DFT results

tetragonal V4PtGa3 (space group P-4m2) | PBEsol | shear modulus: 60 GPa | Young's modulus: 162 GPa
monoclinic Si3O5NH (space group Cm) | r2SCAN+rVV10 | volume: 16.1 Å³/atom